DFT results

With GGA-PBEsol, we obtain for Ca4AsP11 in P1, no. 1 (+2% biaxial strain in the (100) plane) an E_strained − E_unstrained of 3.512 meV atom⁻¹ and an average in-plane normal stress (+ tensile, − compressive) of 1.276 GPa.